First-principles data

According to r2SCAN+rVV10, NiMnS4 in C2/m has a one-dimensional rms displacement of Ni atoms at 0 K of 0.041 Å, a one-dimensional rms displacement of Mn atoms at 0 K of 0.043 Å and a one-dimensional rms displacement of S atoms at 0 K of 0.050 Å.
At the r2SCAN meta-GGA level, In2CaO4 in Pnma, #62 shows a one-dimensional rms displacement of Ca atoms at 0 K of 0.048 Å, a one-dimensional rms displacement of In atoms at 0 K of 0.032 Å and a one-dimensional rms displacement of O atoms at 0 K of 0.056 Å.
At the r2SCAN+rVV10 level, V3Te2 in I4/mmm shows a one-dimensional rms displacement of V atoms at 0 K of 0.045 Å and a one-dimensional rms displacement of Te atoms at 0 K of 0.038 Å.
According to r2SCAN+rVV10, ZrCu4Te4 in I-42m, #121 has a one-dimensional rms displacement of Cu atoms at 0 K of 0.051 Å, a one-dimensional rms displacement of Zr atoms at 0 K of 0.036 Å and a one-dimensional rms displacement of Te atoms at 0 K of 0.038 Å.